DFT results

We ran r²SCAN on Ta4PtP(211) (P4/mcc, No. 124) and found that its work function is 4.39 eV.

We ran r²SCAN on BaCaMgWN4 (P-1) and found that its electronic permittivity by r2SCAN is 5.38.